DFT results

* orthorhombic Ga2Pd3B (space group Pmm2, #25): r2SCAN-L volume 14.1 Å³ per atom
* orthorhombic Zn2N (space group Pnnm, #58): HSE06 density of states within about 0.2 eV of the Fermi level 0.328 states/eV per atom
* tetragonal AlY2 (space group I4/mcm, #140): MACE-MPA-0 (machine-learned potential) formation energy -0.28 eV per atom
* monoclinic ordered BaAgBiSe2.5S0.5 (space group Pm, #6): PBEsol formation energy -0.90 eV per atom
* Z phase (CrTaN): MACE-MPA-0 (machine-learned potential) (remark: without LO-TO splitting) highest zone-center phonon frequency 407 cm⁻¹
* Ca6CuAu2Bi3 (space group Immm): PET-OMat-S (machine-learned potential) volume 27.6 Å³ per atom
* rhombohedral ordered Si0.25Ge0.75 (space group R3m, #160): HSE06 theoretical band gap 1.05 eV
* NbTiCN (space group R3m): HSE06 formation energy -1.20 eV per atom
* monoclinic AuAgTa10 (space group C2/m, #12): EAM (force field) (remark: doubtful: it relaxed to a cell whose proportions differ from the given one's by over 8%) volume 18.2 Å³ per atom
* cubic Sc4Ni3Mg (space group Im-3m, #229): HSE06 density of states within about 0.4 eV of the Fermi level 0.466 states/eV per atom
* rhombohedral ordered Cd0.5Hg0.5Te (space group R3m, #160): PBEsol formation energy -0.26 eV per atom
* monoclinic Pt2Si2S5O (space group Cm, #8): PBEsol hole mass (harmonic mean over directions) 1.109 m_e